Simulation summary

[r²SCAN] La3In2Ge, thin film exposing the (10-10) face, about 9 Å thick, orientation given in the ordered crystal's axes, with aluminum in place of the outermost indium: density of states within about 0.2 eV of the Fermi energy = 0.787 states/eV per atom
[r²SCAN] AgZn4 (space group Immm), (001)-oriented surface, 6.8 Å thick layer: density of states within about 0.2 eV of the Fermi energy = 0.329 states/eV per atom
[r²SCAN] AgAl6 (space group R-3m), (11-20)-oriented surface, 4.3 Å thick layer: density of states within about 0.2 eV of the Fermi energy = 0.421 states/eV per atom
[r²SCAN] Ru2PtNi (space group R3m), (11-20)-oriented surface, 8.0 Å thick layer: density of states within about 0.2 eV of the Fermi energy = 1.428 states/eV per atom
[r²SCAN] MnAl, thin film exposing the (100) face, about 8 Å thick, orientation given in the ordered crystal's axes, with indium in place of the outermost aluminum: density of states within about 0.2 eV of the Fermi energy = 0.564 states/eV per atom, electron spin polarization in an energy window around E_F = -29.92 %, max. atomic spin moment m_s = 3.715 Bohr magnetons
[r²SCAN] CaNi4Sb2 (space group I4/mcm), (101) surface, 13.5 Å film: density of states within about 0.2 eV of the Fermi energy = 0.702 states/eV per atom
[PBEsol] Sc3NiC4 (space group Immm), (100)-oriented surface, 5.1 Å thick layer: density of states within about 0.2 eV of the Fermi energy = 0.698 states/eV per atom
[WC] NiCu3 (space group I4/mmm), (100) surface, 7.1 Å film (remark: doubtful): density of states within about 0.2 eV of the Fermi energy = 0.475 states/eV per atom
[HSE12] TaNbCo (space group Fmmm), (110)-oriented surface, 6.4 Å thick layer: density of states within about 0.2 eV of the Fermi energy = 0.565 states/eV per atom
[PBEsol] MgCoGe (space group P4/nmm), (100)-oriented surface, 17.3 Å thick layer: density of states within about 0.2 eV of the Fermi energy = 0.735 states/eV per atom
[r²SCAN] TiNi2Ga (space group P4/mmm), (110)-oriented surface, 6.4 Å thick layer (remark: doubtful): density of states within about 0.2 eV of the Fermi energy = 0.825 states/eV per atom
[PBEsol] Sr2PtNiO6 (space group R-3), (11-20) surface, 8.3 Å film: density of states within about 0.2 eV of the Fermi energy = 0.900 states/eV per atom
[HSEsol] ZrTi4 (space group I4/m), (100)-oriented surface, 13.1 Å thick layer: density of states within about 0.2 eV of the Fermi energy = 0.866 states/eV per atom
[r²SCAN] TiVMo2N4 (space group P-6m2), (11-20)-oriented surface, 5.6 Å thick layer: density of states within about 0.2 eV of the Fermi energy = 0.631 states/eV per atom
[r²SCAN] PdNiF2 (space group R-3m): density of states within about 0.2 eV of the Fermi energy = 0.722 states/eV per atom, mean Fermi speed = 2.004 10⁵ m/s, electron spin polarization in an energy window around E_F = 2.74 %, max. atomic spin moment m_s = 1.561 Bohr magnetons
[r²SCAN] YPd2Ga (space group Pnma), (110)-oriented surface, 7.6 Å thick layer: density of states within about 0.2 eV of the Fermi energy = 0.483 states/eV per atom